Relaxed structures from a DFT study of the gas-phase abstraction MoOCl4 + GeH3 → MoOCl3 + GeH3Cl

They can include metastable forms and fragments. Learned potentials proposed many of the starting structures.

The products' complex (4 Cl, 1 Ge, 3 H, 1 Mo and 1 O atoms, doublet), relaxed in ωB97X-D3(BJ):
10
pbc="F F F"
Mo 1.017 -1.148 0.653
Cl -0.828 -1.778 -0.562
Cl 1.882 -3.24 0.539
Cl -0.387 0.999 1.133
Cl 1.326 -1.043 2.909
O 2.094 -0.288 -0.225
Ge -1.177 1.532 -0.865
H -0.117 1.06 -1.849
H -2.533 0.851 -0.974
H -1.277 3.055 -0.759
